Simulation summary

| compound | symmetry | system | method | remark | vertical emission energy if radiative (hole capture at charge -3) [eV] | vertical photoionization energy (hole release from charge -2) [eV] |
|---|---|---|---|---|---|---|
| monoclinic HfO2 | P21/c | Ca on Hf's site next to interstitial F, net spin 1 μB at charge -2 and 0 μB at charge -3, in a metastable form at charge -3 | DD-r2SCAN | one charge is never the lowest (negative U); the host also self-traps holes; such values missed their lab check | 1.23 | 4.66 |